Calculated properties

compound, symmetry, theory, direction-averaged hole mass mh (harmonic mean) [mₑ]
ordered Sc₀.₆In₀.₂Ga₀.₂N, #44, PBEsol, 0.510